Computed values

PBEsol ΔSCF on r2SCAN+rVV10 geometries run on am-SiO2 with a surface concentration of 4.1 Si-CH3 moieties per nm², surface O atom (bonded to 2 Si, and to Hf of the adsorbate; 1.5 Å below the adsorbate-free surface's top heavy atom; one of 2 alike) beside intact adsorbed HfCl4, surface concentration Γ = 0.69 nm⁻² (remark: its lab check passed, but had no case like this; one small patch, and a learned potential made the glass; at best metastable, as a reacted form is lower) finished: core-level O 1s binding energy (from the vacuum level of the adsorbate-free surface, calibrated to one measured line) = 537.78 eV, core-level O 1s binding-energy shift (relative to the substrate's own line) = 0.48 eV